InAg (P6/mmm) by r2SCAN -> electronic density of states near the Fermi level (within about 0.4 eV) 0.339 states/eV per atom
Hf5Si3 (P63/mcm), substitutional In impurity at the Hf site (In_Hf) (15-fold site), site fraction 1/20 by PBEsol -> electronic density of states near the Fermi level (within about 0.4 eV) 0.509 states/eV per atom
CuAl2-type NiTa2 by HSE06 -> electronic density of states near the Fermi level (within about 0.4 eV) 0.673 states/eV per atom
Cu2GeS3 (Imm2), substitutional Pb impurity at the Ge site (Pb_Ge), site fraction 1/5 by r2SCAN -> electronic density of states near the Fermi level (within about 0.4 eV) 0.277 states/eV per atom